Ta₅Ti₃C₄ (space group #8) by GAM (remark: doubtful: the cell and its end members may not have kept one structure) → Ti₂C–Ta₂C mixing energy (P3̄m1 endmembers as reference) 16.66 meV per atom